Simulation summary

Within r2SCAN+rVV10, a sheet of VSnS4 in Pmn21 (2 layers) is found to have a magnetic moment per atom of 0.2 μB per atom.